{"formula": "Pb3SeTe2(10-10)", "sg": "#164", "case": "film thickness 11.6 Å", "xc": "PBEsol", "ionization potential (IP) [eV]": 4.55}
{"formula": "ZrTiSi2", "sg": "#26", "xc": "PET-OMat-S (machine-learned potential)", "remark": "without LO-TO splitting", "highest phonon wavenumber at q = 0 (without LO–TO splitting) [cm^-1]": 416}
{"formula": "InGa2Al2N5", "sg": "Cm", "case": "neutral N vacancy (next to 3 Ga and 1 In), 30-atom cell", "xc": "LDA", "maximum local spin moment [μB]": 0.195}
{"formula": "IrCoCuAl3", "sg": "#99", "xc": "r2SCAN", "D(E) averaged from about 0.4 eV below to about 0.4 eV above E_F [states/eV per atom]": 0.227, "spin polarisation near the Fermi level [%]": 2.78, "maximum local spin moment [μB]": 0.742}